With r²SCAN, we obtain for BaPd6Sn4 (P-6m2) a real part of the dielectric function at 633 nm of -2.3 and an absorptive part ε2 of the complex permittivity for 633 nm light of 12.
With r²SCAN, we obtain for Rh2InSi (P4/mmm) a real part of the dielectric function at 633 nm of 5.9 and an absorptive part ε2 of the complex permittivity for 633 nm light of 17.